shorted metal/Al0.67Sc0.33N/metal structure ((0001)-oriented wurtzite film, Ru(0001) electrodes), 8 cation planes thick, ordered alloy with zigzag chains of the rarer cation, hcp Ru strained to fit the film, abrupt single-domain model, with 1/3 N removed for each outermost cation at its top interface, polarized toward the top interface by LDA on r2SCAN+rVV10 geometries (remark: not checked against measurements; includes any change in the interface's reconstruction) => energy change from the stoichiometric interface (relative to N2 at 0 K, uncorrected) 2.91 eV per N removed
wurtzite-phase AlN(0001) layer between two platinum (111) contacts held at the same potential, 8 cation planes thick, fcc Pt strained to fit the film, abrupt single-domain model, with 1/3 N removed for each outermost cation at its top interface, polarized toward the top interface by r2SCAN+rVV10 (remark: not checked against measurements; an electrode reconstructed; an electrode reconstructed in the reference capacitor; includes any change in the interface's reconstruction) => energy change from the stoichiometric interface (relative to N2 at 0 K, uncorrected) 3.10 eV per N removed